Relaxed structures from a DFT study of these cases:
- S on N's site with added H near the interface of SiO2 on the polar faces of GaN
- S on N's site near the interface of SiO2 on the polar faces of GaN

They can include metastable forms and reference structures, such as a clean host or a free molecule. Learned potentials proposed many of the starting structures, and made any amorphous part.

A periodic cell (Ga79H7N74O73SSi33, charge +2), relaxed in HSE06:
267
Lattice="11.4786 0 0 -0.4415 11.4701 0 0.483 -0.349 25.1699" pbc="T T T"
N 2.302 8.852 0.417
N 8.467 7.203 0.49
N 4.603 11.118 0.588
N 9.394 4.174 0.687
N 3.224 5.735 0.718
N 0.117 6.478 0.685
N 5.412 8.006 0.685
N 1.896 0.457 0.837
N 1.01 3.457 0.819
N 6.25 4.882 0.761
N 10.714 9.564 0.811
N 7.729 10.362 0.831
N 10.322 1.181 0.887
N 7.208 1.912 0.866
N 4.108 2.709 0.93
Ga 8.032 5.43 1.208
Ga 1.869 7.074 1.213
Ga 10.265 7.737 1.211
Ga 4.066 9.359 1.166
Ga 3.721 0.874 1.325
Ga 11.139 4.737 1.32
Ga 4.995 6.205 1.347
Ga 7.213 8.558 1.263
Ga 1.03 10.091 1.293
Ga 6.762 0.107 1.365
Ga 8.984 2.417 1.398
Ga 2.761 3.975 1.381
Ga 0.567 1.696 1.474
Ga 5.878 3.152 1.461
Ga 9.462 10.888 1.472
N 8.091 5.495 3.227
N 1.871 7.064 3.209
N 10.262 7.782 3.212
N 7.206 8.555 3.225
N 4.075 9.339 3.181
N 6.754 0.114 3.337
N 3.677 0.888 3.318
N 2.761 3.948 3.324
N 11.172 4.721 3.289
N 1.025 10.07 3.266
N 0.583 1.669 3.403
N 8.953 2.418 3.361
N 5.865 3.146 3.383
N 4.972 6.264 3.365
N 9.424 10.841 3.404
Ga 6.349 4.928 3.812
Ga 3.118 5.746 3.829
Ga 5.432 8.134 3.801
Ga 1.913 0.373 3.944
Ga 9.415 4.207 3.886
Ga 0.106 6.523 3.876
Ga 8.52 7.291 3.857
Ga 2.345 8.82 3.905
Ga 10.751 9.542 3.924
Ga 4.542 11.089 3.942
Ga 10.295 1.16 4.003
Ga 7.198 1.886 3.99
Ga 4.083 2.667 3.974
Ga 1.001 3.455 3.973
Ga 7.648 10.324 3.951
N 6.297 4.965 5.808
N 3.168 5.742 5.818
Ga 4.955 6.28 5.83
N 8.513 7.309 5.835
N 5.444 8.089 5.825
N 1.902 0.373 5.906
N 7.175 1.924 5.942
N 4.084 2.689 5.938
N 1.008 3.451 5.914
N 9.403 4.213 5.852
N 0.12 6.514 5.868
N 2.361 8.815 5.88
N 10.757 9.551 5.887
N 7.639 10.321 5.92
N 4.551 11.081 5.917
N 10.292 1.154 5.96
Ga 8.073 5.508 6.252
Ga 3.654 0.881 6.543
Ga 8.949 2.435 6.524
Ga 2.756 3.972 6.547
Ga 11.164 4.719 6.513
Ga 1.894 7.041 6.495
Ga 10.28 7.794 6.521
Ga 9.425 10.81 6.532
Ga 6.757 0.129 6.56
Ga 0.602 1.659 6.553
Ga 5.85 3.207 6.553
Ga 7.198 8.552 6.56
Ga 4.111 9.308 6.568
Ga 1.024 10.076 6.56
H 5.216 6.161 7.859
N 1.919 7.032 8.428
N 6.761 0.147 8.523
N 3.645 0.872 8.5
N 0.623 1.649 8.518
N 8.942 2.394 8.463
N 5.818 3.201 8.518
N 2.745 3.995 8.496
N 11.196 4.685 8.469
S 7.99 5.495 8.545
N 10.291 7.818 8.488
N 7.186 8.592 8.543
N 4.148 9.29 8.546
N 1.044 10.079 8.542
N 9.449 10.778 8.49
N 4.968 6.26 8.833
Ga 10.298 1.117 9.018
Ga 0.149 6.509 9.019
Ga 4.032 2.67 9.085
Ga 2.352 8.782 9.149
Ga 4.55 11.116 9.134
Ga 1.918 0.375 9.232
Ga 7.169 1.936 9.156
Ga 1.022 3.424 9.2
Ga 9.572 4.022 9.227
Ga 3.123 5.753 9.235
Ga 10.794 9.554 9.22
Ga 7.676 10.384 9.175
Ga 8.586 7.536 9.324
Ga 5.484 8.079 9.309
Ga 6.03 4.815 9.526
N 10.243 1.17 10.894
N 0.224 6.506 10.881
N 4.011 2.745 10.972
N 7.132 1.948 11.102
N 9.391 4.176 11.12
N 2.386 8.787 11.093
N 7.754 10.356 11.123
N 4.541 11.14 11.116
N 0.912 3.411 11.22
N 3.22 5.749 11.15
N 8.527 7.289 11.24
N 1.936 0.395 11.281
N 5.489 8.057 11.299
N 10.805 9.475 11.259
N 6.201 4.908 11.425
Ga 4.122 9.346 11.538
Ga 6.809 0.141 11.719
Ga 0.439 1.552 11.727
Ga 8.931 2.38 11.707
Ga 11.139 4.835 11.663
Ga 10.383 7.586 11.744
Ga 9.551 10.897 11.7
Ga 3.746 1.028 11.756
Ga 2.726 3.97 11.83
Ga 8.045 5.439 11.814
Ga 1.892 7.002 11.814
Ga 5.723 3.053 11.86
Ga 1.108 10.027 11.932
Ga 7.272 8.633 11.96
Ga 4.89 6.272 12.062
O 10.644 6.055 13.085
O 10.971 0.338 13.185
O 4.869 2.016 13.253
H 1.65 6.965 13.323
H 2.736 3.89 13.355
O 8.946 1.973 13.456
O 6.218 11.281 13.45
O 8.218 5.3 13.586
O 7.431 8.941 13.73
O 1.517 9.777 13.66
O 4.781 6.413 13.857
Si 9.843 0.923 14.282
Si 9.628 5.577 14.292
Si 7.089 10.362 14.442
O 8.52 11.117 14.754
Si 4.954 2.414 14.866
O 6.056 3.623 14.897
O 10.177 4.238 14.969
O 3.108 8.062 14.974
Si 2.384 9.505 14.981
O 3.576 10.616 14.978
Si 3.9 6.674 15.193
O 2.808 5.467 15.341
O 9.63 6.82 15.314
O 3.503 2.903 15.357
O 10.605 1.675 15.48
O 0.989 3.486 15.724
O 6.119 10.25 15.738
O 5.433 1.186 15.772
Si 10.904 3.196 15.969
Si 2.494 4.012 15.973
O 7.365 5.838 16.038
Si 4.745 11.068 16.012
Si 6.773 4.314 16.19
O 1.505 9.632 16.307
Si 8.512 6.934 16.471
O 4.758 6.781 16.593
O 7.903 3.301 16.724
O 8.182 8.508 16.688
O 10.479 9.866 16.863
O 5.614 4.441 17.314
O 10.342 3.34 17.491
O 2.646 4.105 17.549
Si 0.471 9.606 17.521
Si 9.012 9.642 17.516
O 4.232 10.796 17.512
O 8.094 10.958 17.704
Si 5.261 5.92 17.898
O 9.106 6.445 17.887
Si 8.814 3.192 18.071
O 0.535 8.17 18.288
O 0.866 10.801 18.553
O 6.599 6.411 18.711
O 8.568 1.806 18.836
Si 4.873 -0.178 19.041
Si 8 0.308 19.01
Si 2.741 4.859 18.955
O 4.066 5.795 18.969
O 9.389 9.2 19.032
O 8.352 4.344 19.12
Si 8.129 5.95 19.084
O 6.412 0.277 19.165
O 1.451 5.8 19.202
O 3.978 1.152 19.295
Si 0.989 7.301 19.581
O 2.871 3.648 19.992
O 4.026 10.043 20.015
Si 1.177 -0.144 20.085
O 2.267 8.037 20.237
O 1.635 1.389 20.314
Si 3.11 2.091 20.3
Si 9.425 10.106 20.381
O 8.14 11.075 20.355
O 8.596 6.611 20.471
O 10.686 11.099 20.534
O 11.229 7.148 20.637
Si 2.865 9.367 20.929
O 1.676 10.449 21.057
Si 9.771 7.367 21.284
O 9.461 8.943 21.49
O 3.955 2.192 21.675
O 5.38 0.048 22.308
O 3.248 8.928 22.459
Si 4.84 1.47 22.786
O 9.675 6.752 22.814
O 5.729 8.953 23.421
O 4.936 4.478 23.506
O 11.07 4.571 23.525
O 1.131 7.634 23.5
O 6.04 2.237 23.575
O 9.779 2.213 23.615
O 2.338 5.027 23.568
O 6.979 6.55 23.648
O 1.135 1.185 23.735
O 8.374 4.415 23.657
Ga 5.621 10.699 23.742
O 7.804 -0.252 23.797
O 4.279 6.907 23.803
O 8.306 8.623 23.842
Si 2.289 8.695 23.754
O 9.925 10.632 23.826
O 3.719 0.994 23.935
Ga 6.613 3.995 23.934
Ga 0.767 5.885 23.88
Si 8.536 7.039 23.915
O 1.632 10.186 23.874
Si 9.805 3.752 24.027
Ga 10.868 0.876 24.066
Si 3.786 5.38 24.076
Si 5.743 7.545 24.072
Si 2.322 0.263 24.241
Si 8.456 10.161 24.228
H 7.671 1.511 25.011
H 1.494 3.04 24.967
H 11.142 9.349 24.967
H 4.668 2.366 25.085

A periodic cell (Ga79H7N74O73SSi33, charge +1, net moment 1 μB), relaxed in HSE06:
267
Lattice="11.4786 0 0 -0.4415 11.4701 0 0.483 -0.349 25.1699" pbc="T T T"
N 2.312 8.834 0.421
N 8.468 7.186 0.494
N 4.6 11.092 0.571
N 9.393 4.171 0.678
N 6.255 4.868 0.727
N 3.229 5.725 0.684
N 0.13 6.466 0.69
N 5.419 8.002 0.654
N 1.895 0.445 0.826
N 1.016 3.452 0.817
N 10.719 9.547 0.804
N 7.734 10.337 0.83
N 10.33 1.166 0.874
N 7.205 1.905 0.866
N 4.11 2.705 0.939
Ga 8.022 5.415 1.231
Ga 1.888 7.05 1.237
Ga 10.267 7.721 1.218
Ga 4.08 9.331 1.189
Ga 6.763 0.089 1.34
Ga 3.725 0.86 1.306
Ga 11.137 4.727 1.324
Ga 4.999 6.196 1.328
Ga 7.203 8.534 1.286
Ga 1.037 10.074 1.289
Ga 8.992 2.409 1.378
Ga 2.766 3.988 1.393
Ga 0.573 1.689 1.468
Ga 5.883 3.162 1.476
Ga 9.467 10.873 1.466
N 8.063 5.474 3.241
N 1.9 7.032 3.23
N 10.264 7.76 3.214
N 7.19 8.519 3.245
N 4.098 9.297 3.2
N 6.757 0.083 3.301
N 3.68 0.856 3.287
N 8.976 2.41 3.331
N 2.765 3.972 3.329
N 11.162 4.71 3.287
N 4.979 6.249 3.273
N 1.028 10.05 3.258
N 0.595 1.663 3.394
N 5.87 3.152 3.398
N 9.428 10.825 3.395
Ga 1.917 0.355 3.931
Ga 7.222 1.856 3.919
Ga 4.06 2.648 3.917
Ga 9.399 4.202 3.888
Ga 6.288 4.972 3.89
Ga 3.216 5.759 3.92
Ga 0.124 6.507 3.875
Ga 8.517 7.262 3.869
Ga 5.42 8.033 3.896
Ga 2.355 8.8 3.904
Ga 10.752 9.522 3.919
Ga 7.645 10.293 3.936
Ga 4.551 11.06 3.924
Ga 10.304 1.147 3.99
Ga 1.007 3.459 3.966
N 7.229 1.851 5.846
N 8.511 7.272 5.847
N 1.898 0.358 5.891
N 10.306 1.138 5.945
N 4.036 2.655 5.86
N 1.001 3.449 5.906
N 9.395 4.202 5.856
N 6.261 4.948 5.855
N 3.231 5.753 5.879
N 0.122 6.502 5.864
N 5.439 8.026 5.884
N 2.359 8.811 5.875
N 10.755 9.531 5.881
N 7.653 10.291 5.901
N 4.556 11.075 5.898
Ga 5.847 3.097 6.321
Ga 8.043 5.473 6.29
Ga 6.774 0.096 6.529
Ga 3.65 0.871 6.523
Ga 0.61 1.655 6.537
Ga 8.957 2.416 6.498
Ga 2.76 3.979 6.515
Ga 11.157 4.714 6.508
Ga 1.902 7.027 6.483
Ga 10.273 7.773 6.516
Ga 4.12 9.298 6.547
Ga 1.022 10.064 6.546
Ga 9.429 10.797 6.518
Ga 4.985 6.252 6.562
Ga 7.196 8.529 6.552
N 5.836 2.857 8.234
N 8.962 2.392 8.444
H 6.169 3.795 8.433
N 1.883 7.062 8.418
N 6.788 0.088 8.496
N 3.639 0.904 8.482
N 0.631 1.664 8.506
N 2.748 4.018 8.47
N 11.178 4.694 8.469
N 4.9 6.399 8.535
N 10.276 7.815 8.487
N 7.203 8.584 8.539
N 4.12 9.35 8.529
N 1.031 10.097 8.529
N 9.458 10.787 8.481
S 7.889 5.45 8.598
Ga 10.316 1.125 9.003
Ga 4.066 2.724 9.043
Ga 0.139 6.516 9.012
Ga 7.223 1.855 9.119
Ga 2.34 8.807 9.123
Ga 4.551 11.153 9.097
Ga 1.927 0.391 9.209
Ga 1.029 3.445 9.175
Ga 9.542 4.042 9.224
Ga 3.147 5.808 9.16
Ga 5.452 8.106 9.212
Ga 10.79 9.556 9.205
Ga 7.695 10.356 9.163
Ga 8.573 7.495 9.31
Ga 5.761 5.162 9.742
N 10.255 1.199 10.884
N 4.03 2.774 10.934
N 0.232 6.53 10.879
N 7.139 1.991 11.064
N 9.396 4.209 11.131
N 3.269 5.797 11.105
N 2.388 8.824 11.073
N 7.762 10.391 11.115
N 4.553 11.181 11.085
N 0.933 3.444 11.207
N 8.543 7.314 11.247
N 10.813 9.501 11.249
N 1.946 0.42 11.273
N 5.49 8.086 11.258
Ga 4.133 9.384 11.47
N 6.199 5.048 11.615
Ga 6.811 0.181 11.698
Ga 3.762 1.064 11.718
Ga 0.457 1.586 11.696
Ga 8.937 2.409 11.694
Ga 11.151 4.861 11.657
Ga 10.395 7.62 11.732
Ga 9.56 10.924 11.688
Ga 5.735 3.134 11.802
Ga 2.757 4.018 11.781
Ga 1.913 7.031 11.772
Ga 8.068 5.485 11.865
Ga 7.272 8.663 11.926
Ga 1.115 10.055 11.921
Ga 4.863 6.379 12.166
O 10.685 6.084 13.102
O 10.959 0.348 13.184
O 4.896 2.072 13.218
H 2.795 3.975 13.312
H 1.734 6.973 13.292
O 6.651 -0.161 13.429
O 8.939 1.993 13.445
O 8.278 5.3 13.632
O 7.415 8.962 13.707
O 1.491 9.767 13.657
O 4.707 6.578 13.942
Si 9.83 0.937 14.27
Si 9.687 5.601 14.317
Si 7.074 10.382 14.417
Si 4.966 2.443 14.831
O 8.498 11.139 14.752
O 6.054 3.661 14.905
O 10.247 4.272 15.006
Si 2.326 9.549 15.005
O 3.565 10.609 14.961
O 2.953 8.073 15.156
O 3.513 2.917 15.337
Si 3.82 6.725 15.284
O 9.648 6.839 15.348
O 2.783 5.466 15.384
O 10.584 1.683 15.48
O 5.43 1.2 15.73
O 6.102 10.261 15.714
O 1.012 3.436 15.789
Si 10.915 3.187 15.994
Si 2.507 3.997 16.001
O 7.343 5.878 16.049
Si 4.733 11.086 15.986
Si 6.767 4.348 16.197
O 1.439 9.811 16.309
Si 8.505 6.952 16.48
O 7.906 3.34 16.726
O 4.704 6.802 16.672
O 8.159 8.521 16.701
O 10.427 9.915 16.874
O 5.614 4.461 17.33
O 10.338 3.325 17.513
Si 0.424 9.675 17.528
Si 8.967 9.667 17.528
O 4.223 10.839 17.494
O 2.697 4.085 17.575
O 8.025 10.965 17.719
Si 5.244 5.923 17.945
O 9.089 6.458 17.901
Si 8.803 3.202 18.079
O 0.528 8.217 18.257
O 0.797 10.847 18.591
O 6.587 6.418 18.746
O 8.536 1.816 18.838
Si 4.828 -0.14 19.03
Si 7.952 0.325 19.026
Si 2.725 4.859 18.975
O 4.069 5.767 19.035
O 9.363 9.233 19.042
O 8.349 4.353 19.133
O 1.44 5.828 19.146
Si 8.12 5.958 19.101
O 6.364 0.32 19.187
O 3.918 1.182 19.276
Si 0.975 7.328 19.544
O 2.792 3.659 20.031
O 3.974 10.079 19.997
Si 1.131 -0.131 20.132
O 2.259 8.047 20.206
Si 3.077 2.103 20.325
O 1.611 1.391 20.381
Si 9.388 10.124 20.401
O 8.095 11.084 20.366
O 8.593 6.616 20.484
O 11.217 7.175 20.603
O 10.637 11.128 20.581
Si 2.839 9.372 20.924
O 1.626 10.427 21.072
Si 9.77 7.375 21.29
O 9.442 8.948 21.493
O 3.972 2.194 21.665
O 5.376 0.042 22.311
O 3.244 8.917 22.438
Si 4.845 1.468 22.79
O 9.689 6.754 22.814
O 5.742 8.934 23.364
O 4.947 4.482 23.473
O 11.079 4.569 23.52
O 2.347 5.02 23.532
O 1.145 7.621 23.494
O 6.046 2.236 23.57
O 9.793 2.209 23.609
O 8.385 4.408 23.623
O 6.986 6.536 23.632
O 1.135 1.158 23.711
Ga 5.615 10.671 23.736
O 7.799 -0.276 23.802
O 4.281 6.906 23.78
O 8.309 8.604 23.837
Si 2.307 8.675 23.757
O 9.919 10.62 23.816
O 3.714 1 23.929
Ga 6.62 3.999 23.931
Ga 0.783 5.874 23.893
Si 8.54 7.021 23.92
O 1.657 10.17 23.869
Si 9.81 3.75 24.021
Ga 10.869 0.862 24.063
Si 3.791 5.374 24.055
Si 5.75 7.54 24.051
Si 2.325 0.25 24.235
Si 8.456 10.139 24.232
H 7.654 1.519 25.011
H 1.505 3.043 24.966
H 11.148 9.325 24.96
H 4.674 2.377 25.094

A periodic cell (Ga79H7N74O73SSi33), relaxed in HSE06:
267
Lattice="11.4786 0 0 -0.4415 11.4701 0 0.483 -0.349 25.1699" pbc="T T T"
N 2.316 8.859 0.435
N 8.47 7.219 0.5
N 4.606 11.122 0.596
N 9.396 4.195 0.684
N 6.258 4.894 0.73
N 3.232 5.744 0.696
N 0.137 6.491 0.696
N 5.419 8.029 0.669
N 1.903 0.47 0.84
N 1.026 3.476 0.828
N 10.725 9.581 0.808
N 7.733 10.374 0.836
N 10.331 1.195 0.887
N 7.207 1.931 0.869
N 4.114 2.729 0.948
Ga 8.025 5.444 1.24
Ga 10.278 7.751 1.224
Ga 4.085 9.36 1.216
Ga 3.731 0.889 1.344
Ga 11.145 4.75 1.332
Ga 5.003 6.221 1.343
Ga 1.894 7.073 1.257
Ga 7.202 8.57 1.3
Ga 1.043 10.1 1.31
Ga 6.767 0.125 1.378
Ga 8.987 2.433 1.401
Ga 2.774 4.009 1.421
Ga 0.577 1.715 1.485
Ga 5.886 3.187 1.487
Ga 9.468 10.9 1.481
N 8.073 5.51 3.239
N 1.911 7.056 3.242
N 10.284 7.792 3.208
N 7.188 8.564 3.249
N 4.106 9.326 3.218
N 6.761 0.132 3.333
N 3.69 0.889 3.317
N 8.964 2.431 3.349
N 11.177 4.735 3.286
N 4.984 6.277 3.279
N 1.038 10.078 3.271
N 0.598 1.688 3.403
N 5.872 3.187 3.397
N 2.777 3.992 3.351
N 9.43 10.85 3.402
Ga 9.413 4.226 3.884
Ga 6.294 4.998 3.9
Ga 3.227 5.781 3.944
Ga 0.133 6.531 3.891
Ga 8.53 7.313 3.853
Ga 5.427 8.056 3.92
Ga 2.364 8.823 3.927
Ga 10.76 9.553 3.934
Ga 1.924 0.385 3.954
Ga 10.305 1.173 4.005
Ga 7.203 1.911 3.986
Ga 4.085 2.681 3.972
Ga 1.016 3.482 3.987
Ga 7.645 10.335 3.966
Ga 4.559 11.087 3.96
N 9.415 4.226 5.829
N 6.289 4.999 5.84
N 8.536 7.347 5.805
N 1.908 0.384 5.905
N 10.308 1.163 5.946
N 7.191 1.934 5.917
N 4.068 2.688 5.909
N 1.007 3.467 5.919
N 3.248 5.766 5.893
N 0.136 6.524 5.873
N 5.45 8.043 5.901
N 2.372 8.828 5.891
N 10.768 9.568 5.887
N 7.647 10.347 5.923
N 4.569 11.093 5.925
Ga 8.081 5.533 6.211
Ga 3.664 0.892 6.543
Ga 8.959 2.451 6.513
Ga 5.847 3.215 6.51
Ga 2.764 3.993 6.547
Ga 11.159 4.731 6.533
Ga 1.921 7.037 6.505
Ga 10.291 7.807 6.523
Ga 9.432 10.826 6.54
Ga 6.773 0.163 6.587
Ga 0.61 1.674 6.558
Ga 5.009 6.259 6.593
Ga 7.206 8.571 6.563
Ga 4.137 9.311 6.577
Ga 1.037 10.085 6.562
N 8.983 2.393 8.426
N 5.731 3.174 8.415
S 8.075 5.625 8.447
N 1.931 7.041 8.434
N 6.78 0.215 8.541
N 3.642 0.868 8.494
N 0.632 1.66 8.523
N 2.723 4.008 8.49
N 11.168 4.698 8.484
N 10.327 7.853 8.486
N 7.199 8.641 8.541
N 1.054 10.095 8.538
N 9.455 10.796 8.498
N 5.008 6.235 8.567
N 4.16 9.304 8.553
Ga 10.303 1.139 9.016
Ga 0.163 6.512 9.016
Ga 4.012 2.684 9.05
Ga 2.36 8.791 9.132
Ga 4.579 11.14 9.12
Ga 1.927 0.385 9.222
Ga 7.177 2.09 9.199
Ga 1.008 3.455 9.185
Ga 9.485 4.046 9.245
Ga 3.219 5.771 9.178
Ga 5.487 7.997 9.222
Ga 10.808 9.578 9.215
Ga 7.663 10.429 9.181
Ga 8.608 7.6 9.31
Ga 6.138 4.795 9.407
H 7.511 3.751 9.883
N 10.242 1.183 10.903
N 4.013 2.747 10.944
N 0.225 6.519 10.882
N 3.229 5.769 11.105
N 2.381 8.8 11.081
N 7.754 10.355 11.136
N 4.534 11.139 11.103
N 7.113 1.89 11.169
N 0.932 3.429 11.214
N 9.428 4.187 11.164
N 8.535 7.293 11.226
N 5.495 8.046 11.247
N 1.935 0.403 11.284
N 10.809 9.486 11.252
N 6.154 4.964 11.406
Ga 4.136 9.336 11.459
Ga 6.79 0.117 11.739
Ga 3.755 1.037 11.73
Ga 0.451 1.581 11.679
Ga 8.908 2.39 11.713
Ga 11.157 4.849 11.663
Ga 10.381 7.596 11.728
Ga 9.549 10.903 11.697
Ga 5.732 3.086 11.802
Ga 2.751 3.993 11.787
Ga 8.017 5.426 11.773
Ga 1.905 7.006 11.776
Ga 7.267 8.621 11.934
Ga 1.11 10.033 11.92
Ga 4.882 6.289 12.033
O 10.666 6.075 13.105
O 10.922 0.288 13.207
O 4.847 2.025 13.235
H 2.774 3.945 13.319
H 1.696 6.959 13.293
O 8.924 1.963 13.469
O 6.152 11.219 13.466
O 8.209 5.335 13.565
O 7.418 8.915 13.725
O 1.475 9.755 13.664
O 4.73 6.47 13.845
Si 9.806 0.897 14.281
Si 9.62 5.587 14.267
Si 7.054 10.325 14.443
Si 4.93 2.402 14.836
O 8.461 11.113 14.788
O 6.024 3.62 14.902
O 10.146 4.241 14.966
Si 2.341 9.502 14.981
O 3.542 10.603 14.978
O 3.037 8.052 15.054
Si 3.867 6.678 15.188
O 2.795 5.451 15.349
O 9.613 6.811 15.323
O 3.482 2.882 15.362
O 10.572 1.66 15.483
O 0.962 3.475 15.716
O 6.085 10.212 15.75
O 5.414 1.173 15.752
Si 10.872 3.186 15.948
Si 2.471 3.994 15.962
O 7.339 5.827 16.047
Si 4.722 11.056 15.995
Si 6.746 4.303 16.187
O 1.463 9.678 16.309
Si 8.489 6.922 16.465
O 4.74 6.767 16.593
O 7.876 3.289 16.724
O 8.153 8.496 16.693
O 10.441 9.875 16.869
O 5.598 4.426 17.326
O 10.319 3.334 17.481
O 2.611 4.086 17.545
Si 0.436 9.623 17.521
Si 8.973 9.639 17.513
O 4.211 10.804 17.505
O 8.048 10.949 17.709
Si 5.239 5.909 17.894
O 9.08 6.441 17.889
Si 8.794 3.187 18.062
O 0.512 8.184 18.287
O 0.827 10.815 18.561
O 6.573 6.399 18.721
O 8.548 1.801 18.834
Si 2.71 4.849 18.944
Si 4.84 -0.17 19.031
Si 7.966 0.308 19.012
O 4.04 5.78 18.963
O 9.355 9.204 19.031
O 8.335 4.337 19.117
Si 8.107 5.943 19.085
O 6.378 0.289 19.172
O 1.427 5.804 19.184
O 3.941 1.159 19.28
Si 0.969 7.306 19.573
O 2.83 3.645 19.992
O 3.989 10.056 20.01
Si 1.147 -0.146 20.097
O 2.253 8.032 20.227
O 1.619 1.381 20.338
Si 3.09 2.091 20.306
Si 9.394 10.107 20.381
O 8.107 11.073 20.355
O 8.582 6.604 20.47
O 10.651 11.106 20.535
O 11.209 7.151 20.628
Si 2.843 9.362 20.932
O 1.636 10.427 21.056
Si 9.753 7.363 21.29
O 9.442 8.941 21.482
O 3.962 2.191 21.66
O 5.367 0.05 22.33
O 3.244 8.921 22.449
Si 4.842 1.483 22.793
O 9.664 6.761 22.817
O 5.736 8.964 23.387
O 4.947 4.504 23.479
O 11.075 4.603 23.527
O 2.35 5.046 23.537
O 1.142 7.65 23.51
O 9.809 2.237 23.605
O 6.047 2.257 23.557
O 8.381 4.417 23.626
O 6.984 6.57 23.645
O 1.141 1.179 23.723
O 7.8 -0.245 23.798
O 4.282 6.927 23.795
O 8.317 8.641 23.838
Si 2.312 8.697 23.775
Ga 5.615 10.701 23.768
O 9.92 10.653 23.818
O 3.715 1.035 23.94
Ga 6.619 4.015 23.944
Ga 0.788 5.898 23.908
Si 8.535 7.057 23.933
O 1.675 10.199 23.872
Si 9.811 3.775 24.03
Ga 10.875 0.891 24.082
Si 3.794 5.394 24.07
Si 5.746 7.568 24.071
Si 8.456 10.175 24.24
Si 2.333 0.277 24.253
H 7.659 1.536 25.016
H 1.523 3.065 24.977
H 11.155 9.362 24.965
H 4.662 2.392 25.104
